We ran hybrid DFT (HSE06) on substitutional Y on the Zr site (Y$_\text{Zr}$) in zirconium boride (ZrB$_2$) (P$\bar{3}$m1) (1 in every 18 substituted) (remark: doubtful: it includes the strain energy of another functional's geometry) and found that its substitution energy E$_{sub}$ is 1.37 eV.
When substitutional Cl on the Se site (Cl$_\text{Se}$) in MgCd$_3$SeTe$_3$ (Amm2) (1 in every 4 substituted) is calculated with PET-OMAD-S (machine-learned potential), the substitution energy E$_{sub}$ is 0.00 eV.
When Nb substituting for Cr in MgCoCrS4 (Imma) (1 in 4) is calculated with r2SCAN+rVV10, the substitution energy E$_{sub}$ is 0.62 eV.
When Zn substituting for Co (next to 8 Co and 4 Cr) in CrCo3 (P4/mmm) (1 in 24) is calculated with DFT (r2SCAN) (remark: doubtful), the substitution energy E$_{sub}$ is -0.45 eV.